When a Si vacancy near the SiO2/4H-SiC(1-100) interface (in 4H-SiC, 3.7 Å from interface 1, site coordinated by 4 C) is calculated with TASK (remark: one site in one model; the same calculation in HSE06 missed its lab check), the Hubbard U of the defect level, U_eff, with q = -2 as the middle charge state is 0.69 eV and the Hubbard U of the defect level, U_eff, with q = -3 as the middle charge state is 0.46 eV. When interstitial H near the interface of amorphous La2O3 on amorphous HfO2 (0.7 Å into the amorphous La2O3 from interface 1, bonded to 1 O at charge +1, bonded to 1 Hf + 2 La at charge -1) is calculated with HISS (remark: one site in one model; not converged with the cell's size; its depth differs with its charge; the same calculation in HSE06 missed its lab check), the Hubbard U of the defect level, U_eff, with q = 0 as the middle charge state is -3.77 eV.